Compound  Space group  Case  Functional  Remark  E_vac − EF [eV]
TiRu2Al  P4/mmm  (110) surface, 4.3 Å film  DFT-PBEsol  -  4.65
MgYSc2Zn4 intermetallic  R-3m  (10-10) surface plane, t_film = 4.1 Å  DFT-PBEsol  -  3.44
Ca3Al2Ge4  C2/m  (010) surface, 4.1 Å film  hybrid DFT (HSE06)  -  3.62
WRu2Si  P4/mmm  (110) surface, 4.0 Å film  r²SCAN+SOC  -  4.75
VRuAg2 intermetallic  P4/nmm  (101) surface plane, t_film = 8.6 Å  DFT (r2SCAN)  -  4.31
barium lutetium tungsten oxide (Ba2LuWO6)  Fm-3m  (110) surface plane, t_film = 8.8 Å  DFT-PBEsol  -  3.33
CaY2Au2CuIn3  Amm2  (110) surface, 5.4 Å film  DFT (LDA)  -  3.25
Rh3Pt  I4/mmm  (100) surface, 3.8 Å film  DFT (r2SCAN)  -  5.39
IrIn2O6  P42/mnm  (001) surface, 14.7 Å film  r²SCAN+D3(BJ)  -  4.74
Pd2AsTe  -  (11-20) film, about 8 Å thick, with Se for the outermost Te  DFT-PBEsol  -  4.99
CuIn2PSe2  I-4m2  (100) surface plane, t_film = 6.2 Å  DFT (LDA)  -  4.85
SbSe2  -  neutral missing antimony atom in a sheet, supercell of 48 atoms  DFT (r2SCAN)  -  5.43
francium bismuth fluoride (Fr2BiF6)  P-3m1  (10-10) surface plane, t_film = 11.4 Å  DFT-PBEsol  -  5.16
SnGeBi4Se8  Cm  freestanding sheet, 2L  vdW-DF2  doubtful: the k-mesh, or the interpolation on it, may be too coarse  6.22
BaMgAu2Ga intermetallic  I-4m2  (100) surface plane, t_film = 4.4 Å  vdW-DF-C09  -  2.14
RuRh4 intermetallic  I4/m  (001) surface plane, t_film = 3.8 Å  rVV10  -  5.43
strontium arsenide (SrAs)  P-6m2  (11-20) surface plane, t_film = 7.2 Å  DFT (r2SCAN)  -  2.77
yttrium scandium germanide (YScGe2)  Pmc21  (010) surface plane, t_film = 16.7 Å  r²SCAN+D3(BJ)-ATM  -  3.51
BaSr2Pd intermetallic  Cmcm  (001) surface plane, t_film = 10.4 Å  hybrid DFT (HSE06)  -  2.46
sodium lithium copper fluoride (NaLiCuF6)  P312  (11-20) surface plane, t_film = 10.1 Å  DFT (r2SCAN)  -  7.98
yttrium telluride (YTe2)  P4/nmm  (100) surface plane, t_film = 19.7 Å  r²SCAN+SOC  -  5.36
CaBi  P4/mmm  (110) surface, 5.2 Å film  BEEF-vdW  -  3.99
Ni5SiSe2  I4/mmm  sheet, 2 layers  HSEsol  -  4.94
strontium yttrium selenide (SrY4Se5)  C2/m  (110) surface plane, t_film = 7.7 Å  r²SCAN+SOC  -  3.30
gold copper germanide (Au8CuGe2)  C2/m  (010) surface plane, t_film = 16.0 Å  hybrid DFT (HSE06)  -  4.77
TaAgS2  P63/mmc  (10-10) surface, 8.5 Å film  r²SCAN+D3(BJ)-ATM  -  4.32
CrRu3  Pmmn  (001) surface, 9.2 Å film  DFT (r2SCAN)  -  4.64
La3GeS2  Immm  (100) surface plane, t_film = 8.5 Å  MS0  -  2.58
V2Al3 intermetallic  P4/m  (110) surface plane, t_film = 8.5 Å  hybrid DFT (HSE06)  -  4.00
yttrium molybdenum oxide (YMoO3)  Pnma  (001) surface plane, t_film = 10.4 Å  DFT (LDA)  not the ground state; doubtful  3.18
MgLa2Co2  P4/mbm  (100) surface, 10.9 Å film  HSEsol+SOC  -  2.18
Nb5W4Al  P4/mmm  (101) surface, 9.5 Å film  DFT-PBEsol  -  4.04